Relaxed structures from a DFT study of Pt(MeCp)Me3 adsorbed on fluorinated rutile SnO2(110), with 4.7 terminal F and 4.7 bridging F per nm²

They can include metastable forms and reference structures, such as a clean host or a free molecule. Learned potentials proposed many of the starting structures, and made any amorphous part.

A slab (C9F24H16O84PtSn48), relaxed in r2SCAN+rVV10 with the first 78 atoms held:
182
Lattice="11.7086 0 0 4.0184 10.9974 0 0 0 35" pbc="T T F"
F 2.622 1.834 5.001
F 5.241 3.667 5.001
F 7.865 5.499 5.001
F 10.487 7.33 5.001
F 13.108 9.16 5.001
F 4.019 10.996 5
F 7.162 0.92 5.77
F 9.783 2.751 5.77
F 12.404 4.586 5.769
F 3.317 6.419 5.77
F 5.939 8.251 5.77
F 8.559 10.085 5.769
Sn 11.705 0.003 6.897
Sn 2.618 1.837 6.897
Sn 5.239 3.67 6.898
Sn 7.86 5.502 6.898
Sn 10.481 7.336 6.897
Sn 13.102 9.168 6.897
O 9.626 0.186 7.003
O 4.697 1.655 7.011
O 12.247 2.019 7.004
O 7.318 3.487 7.01
O 3.159 3.853 7.006
O 9.939 5.321 7.011
O 5.781 5.686 7.006
O 12.559 7.154 7.012
O 8.402 7.519 7.005
O 3.473 8.987 7.01
O 11.023 9.352 7.005
O 6.094 10.82 7.011
Sn 5.851 0.004 7.1
Sn 8.472 1.837 7.101
Sn 11.093 3.67 7.098
Sn 13.714 5.503 7.1
Sn 4.627 7.336 7.1
Sn 7.248 9.169 7.099
O 7.161 0.921 8.353
O 9.782 2.755 8.352
O 12.402 4.587 8.352
O 3.316 6.42 8.352
O 5.937 8.254 8.352
O 8.558 10.087 8.352
O 11.704 0.006 8.982
O 2.617 1.838 8.983
O 5.239 3.671 8.984
O 7.86 5.503 8.984
O 10.481 7.336 8.983
O 13.102 9.17 8.983
Sn 1.308 0.92 10.277
Sn 3.929 2.753 10.277
Sn 6.55 4.586 10.278
Sn 9.171 6.419 10.278
Sn 11.792 8.252 10.277
Sn 14.413 10.085 10.277
O 9.217 0.771 10.363
Sn 7.162 0.921 10.416
O 5.106 1.071 10.364
O 11.839 2.604 10.364
Sn 9.783 2.753 10.415
O 7.727 2.903 10.363
O 2.751 4.437 10.364
Sn 12.404 4.586 10.414
O 10.348 4.736 10.364
O 5.373 6.27 10.362
Sn 3.317 6.42 10.415
O 12.969 6.569 10.362
O 7.994 8.103 10.363
Sn 5.938 8.252 10.415
O 3.882 8.402 10.363
O 10.614 9.936 10.362
Sn 8.559 10.085 10.415
O 6.503 10.235 10.362
O 11.706 0.004 11.594
O 2.618 1.837 11.595
O 5.239 3.671 11.595
O 7.86 5.504 11.595
O 10.482 7.336 11.595
O 13.102 9.169 11.594
O 7.16 0.921 12.463
O 9.783 2.753 12.462
O 12.406 4.585 12.461
O 3.319 6.418 12.462
O 5.939 8.252 12.464
O 8.558 10.085 12.464
Sn 11.704 0.003 13.628
Sn 2.616 1.835 13.624
Sn 5.241 3.671 13.624
Sn 7.862 5.504 13.628
Sn 10.482 7.336 13.629
Sn 13.103 9.168 13.629
O 9.649 0.153 13.705
O 4.673 1.689 13.707
O 12.269 1.985 13.705
O 7.297 3.522 13.705
O 3.184 3.817 13.712
O 9.917 5.354 13.704
O 5.806 5.652 13.706
O 12.538 7.187 13.704
O 8.427 7.486 13.708
O 3.45 9.019 13.705
O 11.047 9.319 13.708
O 6.069 10.851 13.704
Sn 5.85 0.004 13.775
Sn 8.472 1.837 13.772
Sn 11.094 3.67 13.772
Sn 13.715 5.503 13.771
Sn 4.629 7.336 13.775
Sn 7.248 9.168 13.778
O 7.16 0.925 15.085
O 9.782 2.752 15.082
O 12.402 4.59 15.08
O 3.317 6.419 15.082
O 5.938 8.251 15.09
O 8.558 10.088 15.088
O 2.615 1.823 15.699
O 5.249 3.67 15.7
O 7.865 5.505 15.707
O 10.483 7.337 15.709
O 13.103 9.168 15.71
O 15.72 10.996 15.709
Sn 1.305 0.914 16.949
Sn 3.924 2.754 16.916
Sn 6.556 4.588 16.944
Sn 9.174 6.422 16.952
Sn 11.793 8.253 16.953
Sn 14.413 10.081 16.955
O 9.235 0.734 17.085
O 5.083 1.109 17.084
O 11.871 2.572 17.069
O 7.709 2.937 17.104
O 2.772 4.399 17.076
O 10.323 4.765 17.083
O 5.394 6.231 17.082
O 12.948 6.602 17.083
O 8.022 8.074 17.093
O 3.859 8.429 17.098
O 10.638 9.906 17.094
O 6.478 10.263 17.093
Sn 7.162 0.92 17.158
Sn 9.792 2.747 17.154
Sn 12.401 4.589 17.153
Sn 3.316 6.418 17.155
Sn 5.94 8.246 17.169
Sn 8.557 10.087 17.165
F 11.703 0.007 18.3
F 2.627 1.836 18.291
F 5.229 3.664 18.287
F 7.857 5.511 18.3
F 10.485 7.335 18.301
F 13.101 9.168 18.303
F 7.128 0.95 19.081
F 9.842 2.713 19.065
F 12.398 4.593 19.067
F 3.322 6.36 19.072
F 5.947 8.212 19.082
F 8.561 10.145 19.08
H 4.768 1.732 19.897
H 7.59 3.21 19.998
H 3.054 4.091 20.135
H 5.281 5.167 20.127
H 1.888 2.927 20.72
H 8.125 4.685 20.871
C 4.717 1.907 20.959
C 2.714 3.57 21.032
C 7.749 3.67 20.973
C 5.543 5.387 21.159
H 6.381 6.076 21.207
H 8.478 3.056 21.511
H 6.34 0.587 21.683
C 3.786 2.761 21.653
H 2.315 4.314 21.72
H 4.682 5.793 21.686
C 5.553 1.289 21.91
Pt 6.014 3.554 22.029
C 4.074 2.665 23.044
H 7.608 5.396 23.068
C 5.162 1.764 23.212
C 6.822 4.766 23.478
H 3.547 3.185 23.828
H 6.047 5.392 23.922
H 5.606 1.471 24.151
H 7.236 4.098 24.237

A slab (C9F24H16O84PtSn48), relaxed in r2SCAN+rVV10 with the first 78 atoms held:
182
Lattice="11.7086 0 0 4.0184 10.9974 0 0 0 35" pbc="T T F"
F 2.622 1.834 5.001
F 5.241 3.667 5.001
F 7.865 5.499 5.001
F 10.487 7.33 5.001
F 13.108 9.16 5.001
F 4.019 10.996 5
F 7.162 0.92 5.77
F 9.783 2.751 5.77
F 12.404 4.586 5.769
F 3.317 6.419 5.77
F 5.939 8.251 5.77
F 8.559 10.085 5.769
Sn 11.705 0.003 6.897
Sn 2.618 1.837 6.897
Sn 5.239 3.67 6.898
Sn 7.86 5.502 6.898
Sn 10.481 7.336 6.897
Sn 13.102 9.168 6.897
O 9.626 0.186 7.003
O 4.697 1.655 7.011
O 12.247 2.019 7.004
O 7.318 3.487 7.01
O 3.159 3.853 7.006
O 9.939 5.321 7.011
O 5.781 5.686 7.006
O 12.559 7.154 7.012
O 8.402 7.519 7.005
O 3.473 8.987 7.01
O 11.023 9.352 7.005
O 6.094 10.82 7.011
Sn 5.851 0.004 7.1
Sn 8.472 1.837 7.101
Sn 11.093 3.67 7.098
Sn 13.714 5.503 7.1
Sn 4.627 7.336 7.1
Sn 7.248 9.169 7.099
O 7.161 0.921 8.353
O 9.782 2.755 8.352
O 12.402 4.587 8.352
O 3.316 6.42 8.352
O 5.937 8.254 8.352
O 8.558 10.087 8.352
O 11.704 0.006 8.982
O 2.617 1.838 8.983
O 5.239 3.671 8.984
O 7.86 5.503 8.984
O 10.481 7.336 8.983
O 13.102 9.17 8.983
Sn 1.308 0.92 10.277
Sn 3.929 2.753 10.277
Sn 6.55 4.586 10.278
Sn 9.171 6.419 10.278
Sn 11.792 8.252 10.277
Sn 14.413 10.085 10.277
O 9.217 0.771 10.363
Sn 7.162 0.921 10.416
O 5.106 1.071 10.364
O 11.839 2.604 10.364
Sn 9.783 2.753 10.415
O 7.727 2.903 10.363
O 2.751 4.437 10.364
Sn 12.404 4.586 10.414
O 10.348 4.736 10.364
O 5.373 6.27 10.362
Sn 3.317 6.42 10.415
O 12.969 6.569 10.362
O 7.994 8.103 10.363
Sn 5.938 8.252 10.415
O 3.882 8.402 10.363
O 10.614 9.936 10.362
Sn 8.559 10.085 10.415
O 6.503 10.235 10.362
O 11.706 0.004 11.594
O 2.618 1.837 11.595
O 5.239 3.671 11.595
O 7.86 5.504 11.595
O 10.482 7.336 11.595
O 13.102 9.169 11.594
O 7.162 0.92 12.464
O 9.784 2.752 12.463
O 12.405 4.588 12.464
O 3.315 6.421 12.464
O 5.936 8.255 12.463
O 8.559 10.087 12.463
Sn 11.706 0.005 13.62
Sn 2.621 1.84 13.625
Sn 5.24 3.672 13.631
Sn 7.86 5.503 13.63
Sn 10.479 7.335 13.627
Sn 13.101 9.168 13.623
O 9.649 0.153 13.706
O 4.676 1.69 13.707
O 12.274 1.988 13.709
O 7.295 3.521 13.709
O 3.185 3.822 13.706
O 9.915 5.353 13.708
O 5.804 5.653 13.709
O 12.535 7.186 13.709
O 8.424 7.485 13.707
O 3.448 9.02 13.707
O 11.044 9.317 13.707
O 6.073 10.855 13.71
Sn 5.852 0.005 13.775
Sn 8.473 1.837 13.774
Sn 11.095 3.671 13.775
Sn 13.714 5.504 13.777
Sn 4.625 7.336 13.775
Sn 7.248 9.17 13.773
O 7.162 0.921 15.088
O 9.782 2.756 15.085
O 12.405 4.585 15.09
O 3.317 6.418 15.091
O 5.939 8.251 15.085
O 8.559 10.087 15.086
O 11.706 0.007 15.69
O 2.632 1.848 15.705
O 5.24 3.674 15.715
O 7.858 5.503 15.714
O 10.471 7.332 15.708
O 13.094 9.165 15.699
Sn 1.312 0.926 16.919
Sn 11.784 8.248 16.94
Sn 14.411 10.084 16.921
Sn 3.933 2.759 16.961
Sn 6.55 4.588 16.958
Sn 9.167 6.418 16.958
O 9.245 0.737 17.082
O 5.089 1.107 17.104
O 11.862 2.569 17.08
O 7.705 2.934 17.101
O 2.779 4.41 17.106
O 10.323 4.767 17.097
O 5.394 6.243 17.108
O 12.942 6.6 17.09
O 8.012 8.071 17.099
O 3.858 8.439 17.074
O 10.634 9.902 17.091
O 6.481 10.272 17.078
Sn 7.165 0.918 17.164
Sn 9.784 2.754 17.158
Sn 12.404 4.585 17.167
Sn 3.313 6.425 17.168
Sn 5.936 8.257 17.157
Sn 8.559 10.087 17.159
F 2.611 1.83 18.299
F 5.243 3.673 18.311
F 7.859 5.503 18.309
F 10.48 7.338 18.302
F 13.095 9.171 18.283
F 4.028 10.994 18.26
F 7.221 0.884 19.085
F 9.797 2.721 19.079
F 12.404 4.553 19.082
F 3.299 6.494 19.086
F 5.916 8.312 19.08
F 8.527 10.104 19.078
H 6.488 10.594 20.166
H 9.108 0.744 20.596
C 10.031 0.21 20.78
H 13.409 9.048 20.785
C 11.322 0.791 20.944
H 11.539 1.848 20.901
C 14.203 9.773 20.862
H 4.312 8.504 21.047
C 3.861 9.485 21.027
C 4.585 10.745 21.069
C 6.054 10.879 21.132
H 2.343 0.901 21.362
H 6.493 10.188 21.855
Pt 14.812 10.617 22.904
H 12.681 9.52 23.842
H 9.563 1.663 23.869
H 13.998 8.322 23.895
H 5.03 9.173 23.916
H 5.454 10.914 24.006
C 13.729 9.356 24.108
C 10.479 1.173 24.21
H 11.305 1.882 24.157
C 4.68 10.169 24.18
H 10.358 0.824 25.233
H 13.878 9.568 25.165
H 4.354 10.196 25.215

A slab (C9F24H16O84PtSn48), relaxed in r2SCAN+rVV10 with the first 78 atoms held:
182
Lattice="11.7086 0 0 4.0184 10.9974 0 0 0 35" pbc="T T F"
F 2.622 1.834 5.001
F 5.241 3.667 5.001
F 7.865 5.499 5.001
F 10.487 7.33 5.001
F 13.108 9.16 5.001
F 4.019 10.996 5
F 7.162 0.92 5.77
F 9.783 2.751 5.77
F 12.404 4.586 5.769
F 3.317 6.419 5.77
F 5.939 8.251 5.77
F 8.559 10.085 5.769
Sn 11.705 0.003 6.897
Sn 2.618 1.837 6.897
Sn 5.239 3.67 6.898
Sn 7.86 5.502 6.898
Sn 10.481 7.336 6.897
Sn 13.102 9.168 6.897
O 9.626 0.186 7.003
O 4.697 1.655 7.011
O 12.247 2.019 7.004
O 7.318 3.487 7.01
O 3.159 3.853 7.006
O 9.939 5.321 7.011
O 5.781 5.686 7.006
O 12.559 7.154 7.012
O 8.402 7.519 7.005
O 3.473 8.987 7.01
O 11.023 9.352 7.005
O 6.094 10.82 7.011
Sn 5.851 0.004 7.1
Sn 8.472 1.837 7.101
Sn 11.093 3.67 7.098
Sn 13.714 5.503 7.1
Sn 4.627 7.336 7.1
Sn 7.248 9.169 7.099
O 7.161 0.921 8.353
O 9.782 2.755 8.352
O 12.402 4.587 8.352
O 3.316 6.42 8.352
O 5.937 8.254 8.352
O 8.558 10.087 8.352
O 11.704 0.006 8.982
O 2.617 1.838 8.983
O 5.239 3.671 8.984
O 7.86 5.503 8.984
O 10.481 7.336 8.983
O 13.102 9.17 8.983
Sn 1.308 0.92 10.277
Sn 3.929 2.753 10.277
Sn 6.55 4.586 10.278
Sn 9.171 6.419 10.278
Sn 11.792 8.252 10.277
Sn 14.413 10.085 10.277
O 9.217 0.771 10.363
Sn 7.162 0.921 10.416
O 5.106 1.071 10.364
O 11.839 2.604 10.364
Sn 9.783 2.753 10.415
O 7.727 2.903 10.363
O 2.751 4.437 10.364
Sn 12.404 4.586 10.414
O 10.348 4.736 10.364
O 5.373 6.27 10.362
Sn 3.317 6.42 10.415
O 12.969 6.569 10.362
O 7.994 8.103 10.363
Sn 5.938 8.252 10.415
O 3.882 8.402 10.363
O 10.614 9.936 10.362
Sn 8.559 10.085 10.415
O 6.503 10.235 10.362
O 11.706 0.004 11.594
O 2.618 1.837 11.595
O 5.239 3.671 11.595
O 7.86 5.504 11.595
O 10.482 7.336 11.595
O 13.102 9.169 11.594
O 7.163 0.919 12.465
O 9.785 2.75 12.464
O 12.405 4.584 12.464
O 3.316 6.417 12.463
O 5.937 8.252 12.462
O 8.561 10.086 12.463
Sn 11.705 0.002 13.622
Sn 2.621 1.838 13.624
Sn 5.24 3.67 13.63
Sn 7.861 5.502 13.629
Sn 10.481 7.334 13.629
Sn 13.101 9.166 13.627
O 9.649 0.151 13.71
O 4.676 1.688 13.705
O 12.273 1.984 13.716
O 7.295 3.52 13.708
O 3.185 3.82 13.709
O 9.916 5.352 13.707
O 5.805 5.652 13.711
O 12.537 7.185 13.706
O 8.425 7.484 13.71
O 3.449 9.018 13.704
O 11.045 9.316 13.711
O 6.072 10.853 13.71
Sn 5.852 0.005 13.776
Sn 8.472 1.836 13.776
Sn 11.094 3.669 13.774
Sn 13.714 5.502 13.776
Sn 4.625 7.334 13.77
Sn 7.25 9.169 13.768
O 7.16 0.921 15.091
O 9.782 2.755 15.086
O 12.404 4.588 15.089
O 3.316 6.422 15.089
O 5.936 8.255 15.079
O 8.554 10.088 15.085
O 2.634 1.839 15.704
O 5.243 3.667 15.713
O 7.862 5.498 15.712
O 10.483 7.328 15.711
O 13.102 9.156 15.708
O 4.015 10.99 15.699
Sn 1.309 0.925 16.913
Sn 14.409 10.08 16.94
Sn 3.935 2.753 16.959
Sn 6.554 4.582 16.955
Sn 9.172 6.414 16.953
Sn 11.789 8.246 16.953
O 9.244 0.733 17.078
O 5.083 1.098 17.102
O 11.864 2.569 17.074
O 7.708 2.932 17.099
O 2.779 4.403 17.093
O 10.328 4.763 17.102
O 5.398 6.237 17.09
O 12.947 6.596 17.103
O 8.015 8.067 17.084
Sn 5.942 8.245 17.142
O 3.863 8.436 17.101
O 10.634 9.898 17.086
O 6.476 10.267 17.101
Sn 7.164 0.916 17.168
Sn 9.784 2.749 17.159
Sn 12.406 4.583 17.164
Sn 3.318 6.416 17.164
Sn 8.561 10.082 17.157
F 11.713 0.017 18.286
F 2.607 1.83 18.3
F 5.242 3.672 18.308
F 7.859 5.506 18.306
F 10.476 7.334 18.305
F 13.099 9.168 18.299
F 7.179 0.894 19.08
F 9.816 2.708 19.076
F 12.427 4.544 19.081
F 3.34 6.443 19.083
F 5.946 8.263 19.07
F 8.528 10.063 19.078
H 5.99 10.606 19.741
H 3.652 8.902 19.904
H 11.453 1.442 20.285
H 1.018 2.598 20.561
H 14.491 10.347 20.575
C 14.87 9.342 20.767
C 6.054 10.76 20.804
C 12.136 1.815 21.05
H 5.145 7.304 21.012
H 14.078 8.691 21.123
H 7.521 9.21 21.353
C 1.312 0.757 21.583
C 6.862 10.006 21.663
H 11.547 2.286 21.836
C 4.719 7.532 21.987
H 3.736 7.079 22.08
Pt 4.637 9.577 22.213
H 5.38 7.2 22.793
C 1.676 0.547 22.939
C 6.659 10.495 22.999
H 14.226 8.516 23.4
H 14.151 10.292 23.452
C 14.806 9.424 23.551
H 1.307 1.119 23.777
H 7.147 10.128 23.89
H 3.54 9.423 24.551
